Crystal  Space group  Method  Crystal density [g/cm³]  Energy above the lowest-energy combination of other phases [meV/atom]  Cohesion energy [eV/atom]
Ba2MoO5  Pna21  r2SCAN  6.04  -35  5.81